Simulation summary

When Pca2₁ ZrO$_2$ with 6.25% Er on cation sites, compensated by vacancies on 1.56% of O sites (polar-phase (001) in-plane lattice, ε$_∥$ = 0%, this phase in its lowest-energy epitaxial orientation, single quasirandom Zr$_{30}$Er$_2$O$_{63}$ supercell) is calculated with r²SCAN+rVV10, the effective CN of Er is 6.4, the mean bond distance of Er to its bonded neighbours is 2.251 Å, the effective CN of Zr is 6.6, the mean bond distance of Zr to its bonded neighbours is 2.144 Å, the effective CN of O is 3.4 and the mean bond distance of O to its bonded neighbours is 2.147 Å.